Computed values

Within r2SCAN, EuMnO2 [P4/mmm, no. 123] is found to have a largest atomic magnetic moment of 6.59 μB, a net magnetization of 0.68 T, an absolute value of the spin polarization at EF of 80 % and an E(lowest non-FM order) − E(FM) of -69 meV per magnetic atom.
Within r2SCAN+rVV10, RbBiFe2O5 [P2/c, no. 13] is found to have a largest atomic magnetic moment of 3.49 μB, a net magnetization of 0.00 T and an E(lowest non-FM order) − E(FM) of -392 meV per magnetic atom.
Mn3Pd4Pb [P4/mmm, no. 123] was studied in r2SCAN, where its net spin moment equals 0.00 μB per atom.
Within r2SCAN, BaZn2Ge2 [I4/mmm, no. 139] is found to have a ΔHf of -0.45 eV/atom.
Sm3Lu3MoTe2 [Amm2, no. 38] was studied in r2SCAN (remark: 4f moments left out), where its net spin moment equals 0.00 μB per atom.
Cs2KCuF6 double perovskite was studied in r2SCAN+rVV10, where its bulk modulus B0 equals 45 GPa.
aluminum phosphate [P-1, no. 2] was studied in r2SCAN+rVV10, where its net spin moment equals 0.00 μB per atom.
Within r2SCAN, KMnFeSe3 [C2221] is found to have a mean atomic volume of 27.1 Å^3/atom.
Tl2Ag2TiS4 [I-42m, no. 121] was studied in r2SCAN+rVV10, where its calculated density equals 5.20 g cm⁻³, its energy above the lowest-energy combination of other phases equals 61 meV atom⁻¹ and its atomization energy per atom equals 3.80 eV/atom.
CsRb2YF6 [R3, no. 146] was studied in HSE06, where its computed band gap Eg equals 8.32 eV.
Within r2SCAN, CrNiB [Cmcm, no. 63] is found to have a calculated density of 7.20 g cm⁻³, an energy above the lowest-energy combination of other phases of 69 meV atom⁻¹, an atomization energy per atom of 5.00 eV/atom and an electronic DOS g(EF) of 0.37 per eV per atom.
Within r2SCAN, SrZr4(PO4)6 [R-3, no. 148] is found to have a net spin moment of 0.00 μB per atom.
Within r2SCAN, dicalcium hexaborate [P4bm, no. 100] is found to have a calculated density of 3.23 g cm⁻³, an energy above the lowest-energy combination of other phases of 140 meV atom⁻¹ and an atomization energy per atom of 6.54 eV/atom.
Within r2SCAN, ScBeB [P63/mmc, no. 194] is found to have a calculated density of 3.09 g cm⁻³, an atomization energy per atom of 5.07 eV/atom and an electronic DOS g(EF) of 0.386 per eV per atom.
Within r2SCAN+U, CoFeO2(OH)2 [P21/c, no. 14] is found to have a bulk modulus B0 of 184 GPa.
Within r2SCAN, K2Au3 [Immm, no. 71] is found to have a calculated density of 8.22 g cm⁻³, an energy above the lowest-energy combination of other phases of -35 meV atom⁻¹, an atomization energy per atom of 2.76 eV/atom and an electronic DOS g(EF) of 0.21 per eV per atom.